First-principles data

clean (0001) facet of Ru, reaction Ir(MeCp)(chd) → C12H14Ir* + H* (by C-H scission; Ir(MeCp)(chd) = (1,3-cyclohexadiene)(methylcyclopentadienyl)iridium), 1.01 nm² supercell, gas pressure 10 Pa by transition-state theory on rev-vdW-DF2//r2SCAN+rVV10 (remark: this method missed its lab check on sticking probabilities; a higher saddle may lie on the way; assumes that the H is carried off; crowded by its periodic images; the adsorbed molecule has a nearly broken bond; with estimated vibrations) → log10 of the net rate per site in s⁻¹, ignoring competing reactions (150 °C) 2.1, log10 of the net rate per site in s⁻¹, ignoring competing reactions (250 °C) 3.9, log10 of the net rate per site in s⁻¹, ignoring competing reactions (350 °C) 4.0, log10 of the net rate per site in s⁻¹, ignoring competing reactions (450 °C) 4.0
clean (111) facet of Cu, reaction Ru(tmm)(CO)3 → Ru(tmm)(CO)2* + CO* (Ru(tmm)(CO)3 = tricarbonyl(trimethylenemethane)ruthenium) at a full inhibitor layer of thiophene (bound by thiophene → C4H3S* + ½ H2; 4.7 per nm²), less one molecule per cell,, 1.48 nm² supercell, gas pressure 10 Pa by transition-state theory on rev-vdW-DF2//r2SCAN+rVV10 (remark: not checked against measurements; from a constrained structure, not a true saddle; the inhibitors move aside, over an unknown barrier; with estimated vibrations) → log10 of the net rate per site in s⁻¹, ignoring competing reactions (150 °C) -23.0, log10 of the net rate per site in s⁻¹, ignoring competing reactions (250 °C) -18.8, log10 of the net rate per site in s⁻¹, ignoring competing reactions (350 °C) -15.9
amorphous HfO<sub>2</sub> film surface with an areal OH density of 6.7/nm², reaction O-H* + MoCp2H2 → O-MoH2(C5H5)* + CpH (MoCp2H2 = bis(cyclopentadienyl)dihydridomolybdenum), 1.19 nm² supercell, gas pressure 10 Pa by transition-state theory on optB88-vdW//r2SCAN+rVV10 (remark: r2SCAN+rVV10 missed its lab check on sticking probabilities; an upper limit; one patch of a glass that a learned potential made) → log10 of the net rate per site in s⁻¹, ignoring competing reactions (150 °C) -10.3, log10 of the net rate per site in s⁻¹, ignoring competing reactions (250 °C) -6.8, log10 of the net rate per site in s⁻¹, ignoring competing reactions (350 °C) -5.8, log10 of the net rate per site in s⁻¹, ignoring competing reactions (450 °C) -5.2
amorphous SiO<sub>2</sub> film surface with an areal OH density of 4.1/nm², reaction [C2H3O2]* + RuCpEt(CO)2 → [C2H3O2]Ru(C5H5)Et(CO)* + CO (RuCpEt(CO)2 = dicarbonyl(cyclopentadienyl)(ethyl)ruthenium) at a full inhibitor layer of acetic acid (bound by AcOH + OH* → C2H3O2* + H2O; 3.4 per nm²), 1.45 nm² supercell, gas pressure 10 Pa by transition-state theory on optB88-vdW//r2SCAN+rVV10 (remark: not checked against measurements; an unconfirmed saddle; one patch of a glass that a learned potential made; the slab has a lower form; with estimated vibrations) → log10 of the net rate per site in s⁻¹, ignoring competing reactions (150 °C) -18.7, log10 of the net rate per site in s⁻¹, ignoring competing reactions (250 °C) -15.4, log10 of the net rate per site in s⁻¹, ignoring competing reactions (350 °C) -13.1
TiN (100), bare, reaction LaCp3 → La(C5H5)2* + C5H5* (LaCp3 = tris(cyclopentadienyl)lanthanum), 1.16 nm² supercell, gas pressure 10 Pa by transition-state theory on r2SCAN+rVV10 (remark: this method missed its lab check on sticking probabilities; crowded by its periodic images; the path was followed in a higher electronic state; the product can fall back, so it assumes a further step that takes 1 s; with estimated vibrations) → log10 of the net rate per site in s⁻¹, ignoring competing reactions (150 °C) -1.5, log10 of the net rate per site in s⁻¹, ignoring competing reactions (250 °C) -3.7, log10 of the net rate per site in s⁻¹, ignoring competing reactions (350 °C) -5.3, log10 of the net rate per site in s⁻¹, ignoring competing reactions (450 °C) -6.5
clean (110) facet of Mo, reaction MoO2Br2 → MoOBr2* + O* at a full inhibitor layer of butanethiol (bound by BuSH → C4H9S* + ½ H2; 5.9 per nm²), 1.54 nm² supercell, gas pressure 10 Pa by transition-state theory on r2SCAN+rVV10 (remark: not checked against measurements; from a constrained structure, not a true saddle; the adsorbed precursor is ionized, so this holds only at about one per cell; the inhibitors move aside, over an unknown barrier; the top may be a constrained point on the way into the layer; with estimated vibrations) → log10 of the net rate per site in s⁻¹, ignoring competing reactions (250 °C) -16.0, log10 of the net rate per site in s⁻¹, ignoring competing reactions (400 °C) -12.6, log10 of the net rate per site in s⁻¹, ignoring competing reactions (550 °C) -10.4
clean (110) facet of W, reaction Hf(NMe2)4 → C8H23HfN4* + H* (by C-H scission; Hf(NMe2)4 = tetrakis(dimethylamido)hafnium) at a full inhibitor layer of pentanenitrile (bound by BuCN → C5H8N* + ½ H2; 2.7 per nm²), 1.48 nm² supercell, gas pressure 10 Pa by transition-state theory on rev-vdW-DF2//r2SCAN+rVV10 (remark: not checked against measurements; a product has no bond to the surface, and might desorb; assumes that the H is carried off; with estimated vibrations) → log10 of the net rate per site in s⁻¹, ignoring competing reactions (150 °C) -9.6, log10 of the net rate per site in s⁻¹, ignoring competing reactions (250 °C) -9.0, log10 of the net rate per site in s⁻¹, ignoring competing reactions (350 °C) -8.6